Calculated properties

Formula	Symmetry	Case	Method	Remark	Result
CdAu2Sn	F-43m, No. 216	-	GGA-PBEsol	-	DOS within ~0.2 eV of EF 0.362 states/eV per atom; average Fermi velocity 11.43 10⁵ m/s
NdGa	Cmcm	+2% biaxial strain in the (010) plane	PET-OMat-S (machine-learned potential)	-	strain energy 4.600 meV atom⁻¹; average in-plane normal stress (+ tensile, − compressive) 1.423 GPa
FeCoB2	I-4m2, No. 119	-	SCAN	-	DOS within ~0.2 eV of EF 0.304 states/eV per atom; spin polarisation of the electronic states near the Fermi level -42.60 %; largest local magnetic moment (spin contribution) 1.906 μ_B
cubic CsPbBr3	-	+3% uniaxial strain along [110]	PBE+D3(BJ)	-	strain energy 1.906 meV atom⁻¹; σ (uniaxial, tension positive) 0.493 GPa
NiSi3P4	I-42m, No. 121	+0.75% biaxial strain in the (110) plane	SevenNet-l3i5+D3(BJ) (machine-learned potential)	-	strain energy 0.726 meV atom⁻¹; average in-plane normal stress (+ tensile, − compressive) 0.916 GPa
Sr2HfTiO6	P4/mmm, No. 123	-	GGA-PBEsol	-	a 5.640 Å; unit-cell parameter c 4.019 Å; density 6.464 g cm⁻³; average nearest-neighbor distance ⟨dNN⟩ 2.137 Å; minimum first-shell distance around Ti 1.941 Å; maximum first-shell Ti–neighbour separation r_max 2.009 Å
BaWSb2	I4/mmm	-	SevenNet-l3i5 (machine-learned potential)	-	V/N 30.8 Å3/atom
HgSn3S4	R-3m	-	GGA-PBE	doubtful	unit-cell parameter c 39.53 Å
CeOSe	F-43m, No. 216	-	MACE-MPA-0 (machine-learned potential)	without LO-TO splitting	highest optical phonon frequency at Γ 210 1/cm
Ca2TiSnO6	Fm-3m, No. 225	-	rigid-ion Morse (force field)	without LO-TO splitting	highest optical phonon frequency at Γ 946 1/cm
anticotunnite Li2S	-	-	HSE06@PBE	-	calculated minimum direct band gap 5.117 eV
Co2HfSi2	I4/mmm, No. 139	-	GGA-PBE	-	DOS within ~0.2 eV of EF 0.529 states/eV per atom; direction-averaged ωp 4.378 eV; ħω_p,ab 3.643 eV; c-axis unscreened plasma energy 5.564 eV; directionally averaged resistivity–mean free path product 12.41 10⁻¹⁶ Ω m²; bulk resistivity × MFP, basal plane 16.54 10⁻¹⁶ Ω m²